DFT results

orthorhombic MgAl3 (space group Cmmm, #65), neutral missing Al atom (VAl) (next to 8 Al and 4 Mg), aluminum-rich, 32 atoms/cell by PBEsol => formation energy 1.03 eV
monoclinic SiC (space group Cm, #8), neutral missing C atom (VC) (next to 3 C), silicon-rich, 30 atoms/cell by LDA (remark: doubtful: it includes the strain energy of another functional's geometry) => formation energy 1.06 eV
SnGeTe2 (space group P4/mmm), neutral Ge vacancy, 32-atom cell, from the pure elements by PBE (remark: doubtful: it includes the strain energy of another functional's geometry) => formation energy 0.13 eV
HgZnSeTe (space group R3m), neutral Te interstitial, 28-atom cell, from the pure elements by LAK (remark: doubtful: it includes the strain energy of another functional's geometry) => formation energy 3.02 eV
tetragonal AgCuIn4 (space group I422, #97), neutral Ag on the Cu site (AgCu), 24-atom cell, μi = μi(pure element) by PBEsol => formation energy -0.20 eV
cubic RbMgH3 (space group Pm-3m, #221), neutral native Mg interstitial (Mg_i), 40-atom cell, μi = μi(pure element) by LDA (remark: doubtful: it includes the strain energy of another functional's geometry) => formation energy 4.43 eV
rhombohedral Ru2Pt (space group R32, #155), neutral missing Pt atom (VPt), platinum-rich, 24 atoms/cell by r²SCAN => formation energy 1.73 eV
CdMgZn2S4 (space group P3m1), neutral Zn vacancy (site 1 of 2), 32-atom cell, from the pure elements by PBEsol => formation energy 4.17 eV